Crystal	Space group	Case	Functional	Density of states within about 0.4 eV of the Fermi level [states/eV per atom]	Spin polarisation near the Fermi level [%]	Net spin moment of the cell [μB]	Largest spin moment on one atom [μB]
europium rhodium aluminum silicide EuRhAl4Si2	P4/mmm, no. 123	Ir on the Rh site, 1/4 substitution	SOGGA	0.592	56.56	27.26	6.490